First-principles data

| Crystal | Symmetry | Method | Remark | Result |
|---|---|---|---|---|
| tetragonal AlFeMn | P4/nmm, tetragonal | rMS-RPBEl | doubtful | E_form -0.17 eV atom⁻¹ |
| hexagonal CuLuSi | P6_3/mmc, hexagonal | r²SCAN | - | density of electronic states g(E) within roughly 0.2 eV on either side of the Fermi level 0.344 states/eV per atom |